Simulation summary

orthorhombic MnSiO$_4$ (space group Cmmm, no. 65), Al incorporated on the Mn sublattice, 1 out of 6 by PBE → unit-cell edge length a 6.158 Å, lattice parameter b 6.151 Å, unit-cell edge length c 2.761 Å, doped-site bond distance d$_{avg}$, averaged over the 6 nearest neighbours 1.892 Å, relative variation of the volume per atom -0.448 %